- HfCp2Me2 adsorbed on Ru(0001), with a quarter layer of O in hcp hollows (2×2), coverage 0.99 per nm², intact: vdW-DF2 (remark: at best metastable, as a reacted form is lower in r2SCAN+rVV10) d_min(C_ads-Ru_surf) 2.29 angstrom